Calculated properties

[HSE06] O vacancy with added F near the amorphous ZrO2/amorphous SiO2 interface, in the amorphous ZrO2, 0.3 Å away from interface 1 (remark: one site in one model; not checked against measurements): energy to release F to an interstitial site 4.9 Å into amorphous SiO2, Fermi level at the CBM of amorphous ZrO2 = 0.60 eV